Q: What does Stillinger-Weber (force field) give for zinc-blende CdTe (space group F-43m) (+2% biaxial strain in the (001) plane, other dimensions held)?
A: The strain energy Es is 5.355 meV atom⁻¹ and the mean in-plane stress σ∥ (positive = tensile) is 1.203 GPa.